First-principles data

Formula & Space group & Case & Method & Remark & Threshold displacement energy for any permanent damage [eV] & Threshold displacement energy for Frenkel pair formation (not necessarily involving the struck atom) [eV] \\
\hline
Si & Fd$\bar{3}$m & silicon recoil atom, T = 0 K, 144 atoms, CN = 4 (Si), initial velocity along [0.33 0.32 1], 30° off the PKA→bonded neighbor vector, impact parameter b = 1.2 Å to Si 2.0 Å ahead & r2SCAN molecular dynamics & not checked against measurements; may be too low, as the damage wasn't relaxed & 23.7 & 23.7 \\
AlN & P6$_3$mc & nitrogen recoil atom, wurtzite, coordinated by 4 Al, 192-atom supercell at 0 K, recoil away from a neighbor about 3° off their bond axis, 68° from the direction to a bonded neighbor, 106° from the c axis, impact parameter 1.4 Å with the N atom 4.1 Å ahead & r2SCAN molecular dynamics & not checked against measurements & 21.6 & 21.6 \\
HfO$_2$ & - & oxygen recoil atom, monoclinic baddeleyite structure, axes a < b < c, β = 99°, bonded to 3 Hf, 192-atom cell at 0 K, kicked along [0.79 -1 0.68], 33° from pointing at a bonded neighbour, on a line that passes 1.0 Å from the O atom 2.6 Å ahead & r2SCAN molecular dynamics & this method missed its lab check in oxides & 28.4 & 28.4 \\
MgO & Fm-3m & recoiling Mg atom, bonded to 6 O, 184-atom cell at 0 K, kicked along [-1 -0.15 0.14], 12° from pointing at a bonded neighbour, on a line that passes 0.4 Å from the O atom 2.0 Å ahead & r2SCAN molecular dynamics & this method missed its lab check in oxides & 77.5 & 77.5 \\